First-principles data

Within PBEsol, ordered Hg$_{0.6}$Cd$_{0.4}$Te in R-3m is found to have a crystal density of 8.951 g/cc, an average nearest-neighbor distance ⟨d$_{NN}$⟩ of 2.996 Å, a cell length a of 4.236 Å, a cell length c of 52.46 Å and an average distance from the Cd site to its 6 nearest neighbors of 2.990 Å. Within r²SCAN+D3(BJ), CuH$_{4}$WNTe$_{4}$ in I-4 is found to have a ΔE$_{f}$ of -0.15 eV/atom. Within Stillinger-Weber (force field), Cd$_{2}$Hg$_{5}$S$_{7}$ in R3m is found to have a Voigt–Reuss–Hill shear modulus of 28.59 GPa, a VRH Young's modulus of 74.99 GPa, an elastic tensor component C$_{11}$ of 106.6 GPa, an elastic tensor component C$_{12}$ of 47.98 GPa, an elastic tensor component C$_{13}$ of 43.99 GPa and an elastic tensor component C$_{33}$ of 112.1 GPa. Within WC, Y$_{2}$CN$_{2}$O$_{2}$ in P6$_{3}$/mmc is found to have a cell volume per atom of 13.6 Å^3/atom.